DFT results

Formula & Symmetry & System & Method & Result \\
\hline
orthorhombic TiVSi₄(110) slab & F222 & t_film = 8.1 Å & DFT-PBE & D(E) averaged from about 0.2 eV below to about 0.2 eV above E_F 0.673 states/eV per atom \\
orthorhombic HfTiN(100) slab & Pmn2₁ & t_film = 7.9 Å & DFT-PBE & WF 3.22 eV \\